Computed values

Crystal & Symmetry & Theory & Hole mass (harmonic mean over directions) [m_e] & Shear modulus (Hill average) [GPa] & Young's modulus (Hill average) [GPa] & Elastic constant C11 [GPa] & Elastic constant C12 [GPa] \\
\hline
CdKO$_2$Rb & No. 107 & PBEsol & 1.971 & 12.83 & 33.64 & 39.01 & 16.25 \\